Cu2GaAlO4 (space group P-3m1), at 600 K / r²SCAN / frequency below which heat is carried in 100 nm grains (50%): 167 cm-1 / frequency below which heat is carried in 100 nm grains (90%): 416 cm-1
KNdSiS4 (space group P2_1), T = 300 K / r2SCAN+rVV10 / frequency below which heat is carried in 100 nm grains (50%): 40 cm-1 / frequency below which heat is carried in 100 nm grains (90%): 183 cm-1
Rb2PdF6 (space group P63mc), at 300 K / r²SCAN / frequency below which heat is carried in 100 nm grains (50%): 42 cm-1 / frequency below which heat is carried in 100 nm grains (90%): 73 cm-1
Gd2SnS5 (space group Pbam), T = 300 K / r²SCAN / frequency below which heat is carried in 100 nm grains (50%): 73 cm-1 / frequency below which heat is carried in 100 nm grains (90%): 192 cm-1
Ni5(SeO3)4Br2 (space group P-1), at 300 K / r2SCAN+U / frequency below which heat is carried in 100 nm grains (50%): 49 cm-1 / frequency below which heat is carried in 100 nm grains (90%): 205 cm-1
Cd2SeS (space group P3m1), T = 300 K / r2SCAN+rVV10 / frequency below which heat is carried in 100 nm grains (50%): 41 cm-1 / frequency below which heat is carried in 100 nm grains (90%): 103 cm-1
InGaN2 (space group I-42d), at 600 K / r²SCAN / frequency below which heat is carried in 100 nm grains (50%): 109 cm-1 / frequency below which heat is carried in 100 nm grains (90%): 216 cm-1
ZnAuF5 (space group P-1), at 300 K / r²SCAN / frequency below which heat is carried in 100 nm grains (50%): 52 cm-1 / frequency below which heat is carried in 100 nm grains (90%): 203 cm-1
CaCrF4 (space group I4/mcm), T = 600 K / r2SCAN+U / frequency below which heat is carried in 100 nm grains (50%): 79 cm-1 / frequency below which heat is carried in 100 nm grains (90%): 265 cm-1
Ga2AlTe3 (space group C2/m), T = 600 K / r2SCAN+rVV10 / frequency below which heat is carried in 100 nm grains (50%): 42 cm-1 / frequency below which heat is carried in 100 nm grains (90%): 82 cm-1
Ca2SnVO6 (space group P21/c), at 600 K / r2SCAN+U / frequency below which heat is carried in 100 nm grains (50%): 92 cm-1 / frequency below which heat is carried in 100 nm grains (90%): 285 cm-1
post-perovskite NaZnF3 (space group Cmcm), at 300 K / r²SCAN / frequency below which heat is carried in 100 nm grains (50%): 90 cm-1 / frequency below which heat is carried in 100 nm grains (90%): 290 cm-1